crystal; symmetry; case; functional; mean outward NN displacement Δr around the defect [Å]; displacement d_max of the most displaced host atom [Å]
CdZn₃S₃Te; P3m1, No. 156; neutral zinc vacancy defect (site 3 of 6), 48-atom simulation cell; DFT (r2SCAN); 0.063; 0.222